Simulation summary

Formula & Symmetry & Method & Remark & Result \\
\hline
MnNiCuZn & F-43m & r²SCAN & - & reflectivity at 450 nm 49 %; reflectivity at 550 nm 51 %; reflectivity at 633 nm 56 %; reflectivity at 650 nm 59 % \\
Co$_2$Al$_3$Si & Fd-3m & r²SCAN & - & plasma frequency 2.05 eV; Fermi velocity v$_F$ (rms) 2.63 ×10⁵ m/s; ρ$_{0λ}$ product 42.3 ×10⁻¹⁶ Ω m² \\
ScNi$_4$Ge$_2$ & P4$_2$/mnm & r²SCAN & metallic, and in good metals electrons carry most of the heat & bulk modulus divided by modulus of rigidity 2.74; longitudinal sound velocity 5.67 km/s; transverse elastic wave velocity v$_t$ 2.81 km/s; Debye-averaged speed of sound 3.15 km/s; Debye temperature T$_D$ 398 K; minimal lattice thermal conductivity (k$_{min}$) 1.1 W/(m K) \\
SrMn$_3$(AsO$_4$)$_3$ & Imma & r2SCAN+U shifted to the HSE06 gap & - & computed onset energy in excess of the band gap E$_g$ 0.01 eV; direct-transition absorption onset at α = 10 × 10⁴ cm⁻¹ 2.12 eV; maximum theoretical PV efficiency for a 0.5-micrometer-thick absorber (direct absorption only) 27.3 % \\